First-principles data

With r2SCAN, we obtain for Os₂As₂TeSe (#2) (remark: doubtful) a conduction-band effective mass of 0.56 m_e.
With LDA, we obtain for a sheet of PbI2 (-1% biaxial strain in its plane) a conduction-band effective mass of 0.23 m_e.
With GLLB-SC, we obtain for rubidium aluminum phosphide (RbAlP) (#12) (-0.8% [010] uniaxial strain) a conduction-band effective mass of 0.54 m_e.
With PBEsol, we obtain for SrCaSnPbTe₄ (#10) (uniaxial strain ∥ [010]: +3%, transverse dimensions constant) a conduction-band effective mass of 0.19 m_e.
Calculations on SnGe2Si3N8 (Cc) with HSE06 yield a conduction-band effective mass of 0.36 m_e.
With r2SCAN, we obtain for barium strontium lead oxide (Ba₃Sr₂PbO₆) (#5) a conduction-band effective mass of 0.69 m_e.
Calculations on lead zinc telluride (Pb₂Zn₃Te₅) (#160) (at a pressure of 3 GPa) with LDA yield a conduction-band effective mass of 0.59 m_e.
Calculations on Mg₂HgSe₂Te (#36) with r2SCAN yield a conduction-band effective mass of 0.18 m_e.
Calculations on magnesium scandium tantalum oxide (Mg₂ScTaO₆) (#146) with r2SCAN yield a conduction-band effective mass of 1.77 m_e.
Calculations on Ag₂HfSO₆ (#225) with HSE06 yield a conduction-band effective mass of 0.34 m_e.
Calculations on strontium dioxide (#15) (under +2.25% shear between [010] and [001]) with GLLB-SC (remark: doubtful: the differences between the cells may be largely numerical noise or rounding) yield a conduction-band effective mass of 1.36 m_e.
Calculations on nickel sodium manganese oxide (NiNa₂Mn₂O₆) (#146) with PBEsol (remark: doubtful) yield a conduction-band effective mass of 3.05 m_e.
With LDA, we obtain for C₇H₆Cl₄N₂O₂ (#9) (at a pressure of 8 GPa) a conduction-band effective mass of 1.30 m_e.
Calculations on C₁₄H₈S₆ (#14) with PBEsol+D3(BJ) yield a conduction-band effective mass of 2.46 m_e.
Calculations on lithium bismuth antimonide (Li₉BiSb₂) (#71) with PBEsol (remark: doubtful) yield a conduction-band effective mass of 0.36 m_e.
In experiments on unstrained ZnO (phase not stated), the electron mass is 0.24 m_e (single crystal, bare mass, magnetic field perpendicular to c, cyclotron resonance). With TASK, we obtain for zinc monoxide (#156) (+3.6% biaxial (0001) strain at constant perpendicular cell length) a conduction-band effective mass of 0.24 m_e.
With HSE06, we obtain for wurtzite magnesium telluride (#186) (-4.5% [112̄0] uniaxial strain) a conduction-band effective mass of 0.18 m_e.
With r2SCAN+SOC, we obtain for rubidium potassium lithium antimonide (Rb₃K₂LiSb₂) (#166) a conduction-band effective mass of 0.18 m_e.
Calculations on Mg3Si2GeP6 (C2) with r2SCAN (remark: doubtful) yield a conduction-band effective mass of 0.24 m_e.
With r2SCAN+rVV10+SOC, we obtain for Sc₂BiSbS₆ (#8) (keeping the Sc₂BiSbSe₆ lattice) a conduction-band effective mass of 1.28 m_e.
Calculations on RaAs₂O₆ (#162) with HSE06 yield a conduction-band effective mass of 0.40 m_e.
Calculations on potassium cadmium chloride (K₂CdCl₄) (#12) with r2SCAN yield a conduction-band effective mass of 0.46 m_e.
Calculations on CdGe₂Br₆ (#12) with r2SCAN+rVV10 yield a conduction-band effective mass of 0.50 m_e.
Calculations on cesium calcium manganese telluride (Cs₂CaMn₂Te₄) (#12) (under biaxial strain of +0.8% in the (010) plane) with PBEsol yield a conduction-band effective mass of 3.37 m_e.